{"formula": "D022 niobium trialuminide", "sg": "I4/mmm", "case": "biaxial ε_∥ = -2.4%, (110) plane", "xc": "DFT (r2SCAN)", "volume per atom [Å³ per atom]": 15.1}
{"formula": "GaAl4N5", "sg": "Imm2", "xc": "PET-OMAD-S (machine-learned potential)", "remark": "without LO-TO splitting", "top zone-centre optical mode [cm^-1]": 769}
{"formula": "InAl2NAs2", "sg": "P3m1", "case": "biaxial ε_∥ = +3%, (0001) plane", "xc": "SCAN0", "volume per atom [Å³ per atom]": 20.5}
{"formula": "TiCu3S4", "sg": "I-42m", "xc": "DFT (r2SCAN)", "electronic density of states near the Fermi level (within about 0.2 eV) [states/eV per atom]": 0.928}
{"formula": "Mg4BeSe2Te3", "sg": "Imm2", "xc": "MACE-MPA-0 (machine-learned potential)", "frequency of the lowest Γ-point optical mode (negative values denote imaginary frequencies) [cm^-1]": 36.53}
{"formula": "ZrCdNAs", "sg": "R-3m", "xc": "DFT (r2SCAN)", "volume per atom [Å³ per atom]": 17.8}
{"formula": "Y6SbAs3Se2", "sg": "C2", "xc": "PET-OMAD-S (machine-learned potential)", "frequency of the lowest Γ-point optical mode (negative values denote imaginary frequencies) [cm^-1]": 77.35}
{"formula": "ZrIr2Zn", "sg": "P4/mmm", "xc": "DFT (LDA)", "electronic density of states near the Fermi level (within about 0.2 eV) [states/eV per atom]": 0.220}